With HSE12, we obtain for CoN2 [Pnnm] a net moment of 0.16 μB per atom. Calculations on CoPt₂ [Immm, #71] (spins up-up-down-down) with AM05 yield a net moment of 0.00 μB per atom. Calculations on Co₄CuNi₂Pt [P4mm, #99] with HSE06 (remark: doubtful: the cell isn't fully relaxed) yield a net moment of 1.27 μB per atom. Calculations on AgNi₆Rh [P4/mmm, #123] (on the lattice of RhNi6Cu) with r2SCAN yield a net moment of 0.62 μB per atom. Calculations on Hf3VSe7Te [P3m1] with rev-vdW-DF2+SOC yield a net moment of 0.09 μB per atom. With LDA+U, we obtain for F₆Li₂V [P-31m, #162] a net moment of 0.11 μB per atom. With r2SCAN, we obtain for VSi7C8 [P3m1] a net moment of 0.05 μB per atom. Calculations on Li3NiO2 [P42/mnm] with N12-SX yield a net moment of 0.17 μB per atom. With r2SCAN, we obtain for CsErCdTe3 [Cmcm] a net moment of 0.50 μB per atom. With MS-PBEl, we obtain for Bi₅Eu₂In [I4/mmm, #139] (remark: not the ground state) a net moment of 1.71 μB per atom. With vdW-DF-cx, we obtain for Hf3Cr2In3 [Immm] (spins ferromagnetic) a net moment of 0.51 μB per atom. With PBEsol, we obtain for Co₂MoPt [I4/mmm, #139] a net moment of 0.00 μB per atom. With DD-PBE0, we obtain for Br₆CdCrK [P312, #149] a net moment of 0.33 μB per atom. Calculations on manganese aluminum boride MAB phase (+1% uniaxial strain along [001]) with HISS (remark: doubtful: the run may have ended in a false, metastable or unconverged electronic or spin state) yield a net moment of 0.38 μB per atom. Calculations on B2 MnPd [Pm-3m] (+2.4% biaxial strain in the (001) plane, other dimensions held) with WC (remark: not the ground state) yield a net moment of 2.21 μB per atom. Calculations on Fe₂GeSbZr₂ [I-42d, #122] (spins alternating (001) planes) with v2-sregTM yield a net moment of 0.00 μB per atom. Calculations on GeMnSn [I4mm, #107] with r2SCAN yield a net moment of 1.02 μB per atom. Calculations on Ti4MoCu3 [P4/mmm] with LDA yield a net moment of 0.16 μB per atom. Calculations on S₃SeTiV [Pm, #6] with rVV10 yield a net moment of 0.17 μB per atom. With SCAN, we obtain for BaO₃V [Pm-3m, #221] (remark: doubtful) a net moment of 0.20 μB per atom. With AM05, we obtain for Ag₃CoSc₄ [P4/mmm, #123] (+1.2% uniaxial strain along [001]) a net moment of 0.00 μB per atom. Calculations on BaCaMnO4 [I4mm] with PBEsol+U yield a net moment of 0.00 μB per atom. Calculations on Fe₆NSc₂ [P4/mmm, #123] with PBEsol yield a net moment of 1.05 μB per atom. Calculations on Co₇W [Fm-3m, #225] with optB88-vdW yield a net moment of 0.94 μB per atom. Calculations on CrGaRh [P3m1, #156] with MS2 yield a net moment of 1.03 μB per atom. With rev-vdW-DF2, we obtain for MnTe₄Ti [C2/m, #12] (+1.6% biaxial strain in the (100) plane, other dimensions held) a net moment of 0.51 μB per atom. With HSE06, we obtain for Cd₄Mn₆S₃Se₆Te [Pm, #6] a net moment of 1.50 μB per atom. With HSE06, we obtain for AlCo₂Nb [Fm-3m, #225] (on the lattice of NbIr2Al) a net moment of 0.60 μB per atom. As measured, unstrained AlCo2Nb (Fm-3m) has a saturation moment per atom of 0.338 μB (at 4.2 or 5 K). Calculations on CrC2 [P6/mmm] with PBEsol (remark: not the ground state) yield a net moment of 0.69 μB per atom. With v2-sregTM, we obtain for Co₄Ir₂MoTa [Cmmm, #65] (+1.5% uniaxial strain along [001]) a net moment of 0.24 μB per atom. Calculations on CoPd₅ [Cmmm, #65] with TPSS (remark: doubtful: the cells may be in different spin or electronic states, so their differences needn't come from the stated change) yield a net moment of 0.64 μB per atom. With r2SCAN, we obtain for Fe3PtNi4 [Pmmm] (+1% uniaxial strain along [100]) a net moment of 1.50 μB per atom.